First-principles data

Ta2Sn3O8 in C2/c by HSE -> average volume per atom 15.4 Å³ per atom
Ni9Sr18O35 in Immm by r²SCAN -> average volume per atom 12.9 Å³ per atom